Q: What does r²SCAN give for an O substitutional on N (site 3 of 8) in ordered Ta₀.₅Nb₀.₅N (space group P3m1) (12.5% O substitution)?
A: The density of states within about 0.4 eV of the Fermi level is 0.256 states/eV per atom.

Q: What does GGA-PBEsol give for neutral Cu in an interstitial position in Eu₂O₂S (space group P3̄m1) (30 atoms/cell)?
A: The density of states within about 0.4 eV of the Fermi level is 1.995 states/eV per atom, the spin polarisation near the Fermi level is 99.63 %, the net spin moment of the cell is 73 μB and the largest spin moment on one atom is 6.142 μB.

Task: estimate the BLYP result for an Ir substitutional on W (8-fold site) in W₂As₃ (space group C2/m) (1 out of 12).
Answer: density of states within about 0.4 eV of the Fermi level 0.392 states/eV per atom

Task: estimate the vdW-DF3-opt1 result for Sc₅As₄Se (space group Immm).
Answer: density of states within about 0.4 eV of the Fermi level 0.242 states/eV per atom

Task: estimate the GGA-PBEsol result for a Ge substitutional on Al in Al₄CuTi (space group I4/mmm) (25% Ge substitution).
Answer: density of states within about 0.4 eV of the Fermi level 0.519 states/eV per atom

Q: What does HSE give for a neutral Zr vacancy in MgZr2Al (space group P4/mmm) (36-atom cell)?
A: The density of states within about 0.4 eV of the Fermi level is 0.618 states/eV per atom.

Task: estimate the r²SCAN+SOC result for a neutral Ba-on-Ca antisite defect in ZnMgCaBa (space group F4̄3m) (32 atoms/cell).
Answer: density of states within about 0.4 eV of the Fermi level 0.808 states/eV per atom

Task: estimate the r²SCAN result for a Li substitutional on Pd (10-fold site) in Pd₆Ca₂Sb (space group C2/m) (1 out of 24).
Answer: density of states within about 0.4 eV of the Fermi level 0.448 states/eV per atom

Task: estimate the HSE result for an Yb substitutional on Eu in Mg₂EuSb₂ (space group P3̄m1) (1 out of 6).
Answer: density of states within about 0.4 eV of the Fermi level 0.008 states/eV per atom, net spin moment of the cell 35 μB and largest spin moment on one atom 6.946 μB

Task: estimate the SG4 result for WTa2Ru5 (space group Fmm2).
Answer: density of states within about 0.4 eV of the Fermi level 0.890 states/eV per atom

Q: What does r²SCAN give for Nb₃Se₄ (space group P6₃/m)?
A: The density of states within about 0.4 eV of the Fermi level is 0.377 states/eV per atom.

Task: estimate the GGA-PBEsol result for AgYMg₂ (space group F4̄3m).
Answer: density of states within about 0.4 eV of the Fermi level 0.600 states/eV per atom

Q: What does HSE give for SrMg6Ga2 (space group P4/mmm)?
A: The density of states within about 0.4 eV of the Fermi level is 0.328 states/eV per atom.

Task: estimate the DFT-LDA result for Ga₃AlPt₂Sr₂Si₂ (space group C2).
Answer: density of states within about 0.4 eV of the Fermi level 0.394 states/eV per atom

Q: What does r²SCAN give for Ni₂Co₇Hf₃ (space group C2/m)?
A: The density of states within about 0.4 eV of the Fermi level is 0.804 states/eV per atom, the spin polarisation near the Fermi level is -40.85 % and the largest spin moment on one atom is 1.539 μB.

Task: estimate the GGA-PBEsol result for Zn substituting for Ga in CaRh2GaSi (space group P4/nmm) (1 in 6) (remark: doubtful: it relaxed to a cell whose proportions differ from the given one's by over 8%).
Answer: density of states within about 0.4 eV of the Fermi level 0.365 states/eV per atom